Simulation summary

D03 trimanganese silicide
functional: r2SCAN+rVV10
remark: doubtful: it includes the strain energy of another functional's geometry
energy of formation: -0.15 eV per atom
observed: formation enthalpy -136.8 kJ/mol

orthorhombic ScZnGaGe (space group Pmmm, no. 47)
functional: mBEEF
energy of formation: -0.46 eV per atom

hexagonal CuZnGa (space group P-62m, no. 189)
functional: PET-OMat-S (machine-learned potential)
energy of formation: -0.02 eV per atom

rhombohedral CaAu2Al (space group R-3m, no. 166)
functional: PET-OMAD-S (machine-learned potential)
energy of formation: -0.62 eV per atom

orthorhombic Ba2AuCu (space group Amm2, no. 38)
functional: OFR2
remark: doubtful: it includes the strain energy of another functional's geometry
energy of formation: -0.36 eV per atom

ZrAg2Ga (space group I4/mmm)
functional: PET-OMAD-S (machine-learned potential)
energy of formation: -0.18 eV per atom

rhombohedral Sr2PdSe (space group R-3m, no. 166)
functional: PET-OMat-S (machine-learned potential)
energy of formation: -1.20 eV per atom

tetragonal Zr2Sn (space group I4/mcm, no. 140)
functional: TM
energy of formation: -0.59 eV per atom

orthorhombic B5PAs2Sb2 (space group Imm2, no. 44)
functional: PBEsol+D3(BJ)
remark: doubtful: it includes the strain energy of another functional's geometry
energy of formation: 0.13 eV per atom

triclinic Cs2V2TeSSe4 (space group P1, no. 1)
functional: rev-vdW-DF2
energy of formation: -0.86 eV per atom

CdPt5P (space group P4/mmm)
functional: RPA@r2SCAN
energy of formation: -0.37 eV per atom

tetragonal SrAlN (space group P4/nmm, no. 129)
functional: r2SCAN
energy of formation: -0.78 eV per atom